H4MgZnO4 (space group C2/m) by r2SCAN+D3(BJ) => Voigt–Reuss–Hill shear modulus 42.06 GPa, Hill-averaged Young's modulus 103.4 GPa, Hill-averaged Poisson ratio 0.229
MgTiO3 (space group R3m) by rigid-ion Morse (force field) (remark: doubtful: the cell is unstable against strain in DFT) => Voigt–Reuss–Hill shear modulus 31.20 GPa, Hill-averaged Young's modulus 87.14 GPa, Hill-averaged Poisson ratio 0.397
AlNb2AsS4 (space group P-3m1) by PET-OMat-S (machine-learned potential) => Voigt–Reuss–Hill shear modulus 37.51 GPa, Hill-averaged Young's modulus 98.52 GPa, C11 145.5 GPa, C12 58.28 GPa, C13 39.38 GPa, C33 235.5 GPa
PbSi5 (space group P3m1) by PET-OMat-S (machine-learned potential) => Voigt–Reuss–Hill shear modulus 35.66 GPa, Hill-averaged Young's modulus 90.72 GPa, C11 118.3 GPa, C12 39.13 GPa, C13 37.30 GPa, C33 133.6 GPa
Pd by GFN1-xTB (tight binding) => Voigt–Reuss–Hill shear modulus 8.16 GPa, Hill-averaged Young's modulus 24.03 GPa, C11 151.6 GPa, C12 149.2 GPa, C44 21.65 GPa [observed: shear modulus = 46.15 GPa (cubic, 298 K), Young's modulus = 117 GPa (99.5% purity), C11 = 234 GPa, C12 = 175.2 GPa (280 K), C44 = 71.6 GPa (fcc)]
Sn3N4 (space group P31c) by PET-OMat-S (machine-learned potential) => Voigt–Reuss–Hill shear modulus 47.41 GPa, Hill-averaged Young's modulus 125.9 GPa, C11 181.6 GPa, C12 88.24 GPa, C13 88.37 GPa, C33 202.6 GPa [observed: Sn3N4 (γ, spinel, Fd-3m): shear modulus = 64 GPa (nanoindentation)]
SnSe2 (space group P63mc), on the lattice of SnS2 by PBE+D3(BJ) => Voigt–Reuss–Hill shear modulus 31.06 GPa, Hill-averaged Young's modulus 81.01 GPa, C11 142.3 GPa, C12 56.92 GPa, C13 41.11 GPa, C33 83.90 GPa
cubic SrZrO3 by GGA-PBE => Voigt–Reuss–Hill shear modulus 89.78 GPa, Hill-averaged Young's modulus 225.4 GPa, C11 313.2 GPa, C12 73.44 GPa, C44 73.88 GPa [observed: SrZrO3 (perovskite, Pnma): Young's modulus = 170 GPa]
CdPd6Au (space group P4/mmm) by SevenNet-0 (machine-learned potential) => Voigt–Reuss–Hill shear modulus 28.94 GPa, Hill-averaged Young's modulus 81.35 GPa, C11 159.8 GPa, C12 135.2 GPa, C13 134.2 GPa, C33 165.0 GPa
Pb2Si3Ge5 (space group I-4m2) by PET-MAD-S 1.6 (machine-learned potential) => Voigt–Reuss–Hill shear modulus 31.48 GPa, Hill-averaged Young's modulus 80.62 GPa, C11 107.3 GPa, C12 33.10 GPa, C13 44.96 GPa, C33 90.48 GPa
zincblende SiGe by GFN1-xTB (tight binding) => Voigt–Reuss–Hill shear modulus 38.81 GPa, Hill-averaged Young's modulus 99.54 GPa, C11 114.0 GPa, C12 57.42 GPa, C44 47.96 GPa, Hill-averaged Poisson ratio 0.282
Hf4AlN3 (space group P63/mmc) by PET-OMat-S (machine-learned potential) => Voigt–Reuss–Hill shear modulus 117.2 GPa, Hill-averaged Young's modulus 291.4 GPa, C11 344.5 GPa, C12 110.9 GPa, C13 119.0 GPa, C33 312.1 GPa
Nb4CN3 (space group Pmm2) by PET-MAD-S 1.6 (machine-learned potential) => Voigt–Reuss–Hill shear modulus 185.6 GPa, Hill-averaged Young's modulus 452.1 GPa, Hill-averaged Poisson ratio 0.218, polycrystalline longitudinal sound velocity 7.955 km/s, aggregate shear-wave velocity VS 4.775 km/s, Debye temperature from elastic constants 710.2 K
MgPbS2 (space group P4/mmm) by PET-OMat-S (machine-learned potential) => Voigt–Reuss–Hill shear modulus 34.45 GPa, Hill-averaged Young's modulus 86.42 GPa, C11 101.5 GPa, C12 54.39 GPa, C13 20.08 GPa, C33 135.8 GPa
half-Heusler YPtBi by DFT-LDA => Voigt–Reuss–Hill shear modulus 47.98 GPa, Hill-averaged Young's modulus 125.2 GPa, C11 170.1 GPa, C12 75.00 GPa, C44 48.26 GPa, Hill-averaged Poisson ratio 0.304
InGa2PAs2 (space group P3m1) by GGA-PBE => Voigt–Reuss–Hill shear modulus 35.43 GPa, Hill-averaged Young's modulus 88.52 GPa, C11 109.2 GPa, C12 34.31 GPa, C13 29.33 GPa, C33 125.4 GPa
YScN2 (space group Fd-3m) by PET-OMat-S (machine-learned potential) => Voigt–Reuss–Hill shear modulus 126.7 GPa, Hill-averaged Young's modulus 304.6 GPa, maximum phonon frequency at Γ (simulation cell) 575.2 cm^-1, energy relative to the ordered P4/mmm structure -30.83 meV per atom, Hill-averaged Poisson ratio 0.202, polycrystalline longitudinal sound velocity 8.139 km/s
SnP (space group P-3m1) by PET-MAD-S 1.6 (machine-learned potential) => Voigt–Reuss–Hill shear modulus 17.37 GPa, Hill-averaged Young's modulus 45.56 GPa, C11 65.00 GPa, C12 36.66 GPa, C13 28.63 GPa, C33 50.58 GPa
In3NPAs (space group Cm) by MACE-MPA-0 (machine-learned potential) => Voigt–Reuss–Hill shear modulus 24.82 GPa, Hill-averaged Young's modulus 66.59 GPa, Hill-averaged Poisson ratio 0.341, Vickers hardness HV from an empirical formula 3.749 GPa, polycrystalline longitudinal sound velocity 4.321 km/s, aggregate shear-wave velocity VS 2.122 km/s
InGa3Te4 (space group P3m1), in the InGa3Se4 lattice by PET-OMat-S+D3(BJ) (machine-learned potential) => Voigt–Reuss–Hill shear modulus 23.77 GPa, Hill-averaged Young's modulus 63.62 GPa, C11 98.62 GPa, C12 45.33 GPa, C13 45.76 GPa, C33 121.9 GPa
Mo2GeSi3 (space group Amm2) by SevenNet-0 (machine-learned potential) => Voigt–Reuss–Hill shear modulus 52.67 GPa, Hill-averaged Young's modulus 144.9 GPa
TaNS (space group C2/m) by SevenNet-l3i5 (machine-learned potential) (remark: doubtful: it relaxed to a cell whose proportions differ from the given one's by over 8%) => Voigt–Reuss–Hill shear modulus 10.20 GPa, Hill-averaged Young's modulus 26.39 GPa, Hill-averaged Poisson ratio 0.294, polycrystalline longitudinal sound velocity 2.365 km/s, aggregate shear-wave velocity VS 1.278 km/s, Debye temperature from elastic constants 156.2 K
HfSSe (space group P3m1) by MACE-MPA-0+D3(BJ) (machine-learned potential) => Voigt–Reuss–Hill shear modulus 25.04 GPa, Hill-averaged Young's modulus 60.96 GPa, C11 132.4 GPa, C12 22.54 GPa, C13 7.54 GPa, C33 39.84 GPa
HgZnSSe (space group Pmm2) by GGA-PBE => Voigt–Reuss–Hill shear modulus 20.39 GPa, Hill-averaged Young's modulus 54.30 GPa, Hill-averaged Poisson ratio 0.331, polycrystalline longitudinal sound velocity 3.603 km/s, aggregate shear-wave velocity VS 1.809 km/s, Debye temperature from elastic constants 206.2 K